First-principles data

Compound & Symmetry & System & Method & Remark & Result \\
\hline
CsKPb2I6 & P4/mmm, tetragonal & - & GGA-PBEsol & without LO-TO splitting & highest optical phonon frequency at Γ 120 cm-1 \\
Zr4CN3 & R-3m, rhombohedral & -1.2% biaxial strain in the (0001) plane & PET-OMat-S (machine-learned potential) & - & V/N 12 Å³ per atom \\